Computed values

Formula	Space group	System	Functional	Remark	Result
intermetallic ScNi2Cd	Fm-3m	-	PBEsol	-	density of states within about 0.2 eV of the Fermi level 0.717 states/eV per atom; mean Fermi velocity 4.672 10⁵ m/s; shear modulus (Hill average) 36.03 GPa; Young's modulus (Hill average) 99.00 GPa; elastic constant C11 147.7 GPa; elastic constant C12 122.3 GPa
Ni5GeSi	P4/mmm	+2% biaxial strain parallel to (110)	PBEsol	-	density of states within about 0.2 eV of the Fermi level 0.270 states/eV per atom; energy relative to the unstrained cell 9.351 meV/atom; mean in-plane stress, positive in tension 6.488 GPa
Sc2Te2Se	Immm	-	LDA	-	density of states within about 0.2 eV of the Fermi level 0.069 states/eV per atom
hafnium indium nitride Hf2InN	R3m	-	LAK	-	density of states within about 0.2 eV of the Fermi level 0.341 states/eV per atom; mean Fermi velocity 5.410 10⁵ m/s
intermetallic Mg2Pt2Ga3	C2/m	-	mBEEF	-	density of states within about 0.2 eV of the Fermi level 0.248 states/eV per atom
Ti2TaS2Se4	Cm	constrained to the TaSn2S2Se4 lattice	rVV10	-	density of states within about 0.2 eV of the Fermi level 0.640 states/eV per atom; spin polarisation near the Fermi level 84.13 %; largest spin moment on one atom 0.406 μB
NbHf2Se2Te4	P3m1	+1.5% biaxial strain parallel to (0001)	LDA	-	density of states within about 0.2 eV of the Fermi level 0.405 states/eV per atom
TaPtS2Se2	C2/m	-	r2SCAN+D3(BJ)	-	density of states within about 0.2 eV of the Fermi level 0.569 states/eV per atom
In3GaN2As2	Pmm2	-	LAK	-	density of states within about 0.2 eV of the Fermi level 0.111 states/eV per atom
potassium technetium fluoride K2TcF6	P-3m1	constrained to the Ag2TcF6 lattice	LDA	doubtful: the average over energy may be far from the value at the Fermi level itself, and can even change the other way	density of states within about 0.2 eV of the Fermi level 1.612 states/eV per atom
intermetallic RhSn2	Fm-3m	-	LDA	-	density of states within about 0.2 eV of the Fermi level 0.390 states/eV per atom; mean Fermi velocity 8.205 10⁵ m/s; shear modulus (Hill average) 34.29 GPa; Young's modulus (Hill average) 94.08 GPa; elastic constant C11 172.3 GPa; elastic constant C12 97.49 GPa
L12 Pd3Ti	-	-2% biaxial strain parallel to (111)	HSE06	-	density of states within about 0.2 eV of the Fermi level 0.253 states/eV per atom; mean Fermi velocity 3.943 10⁵ m/s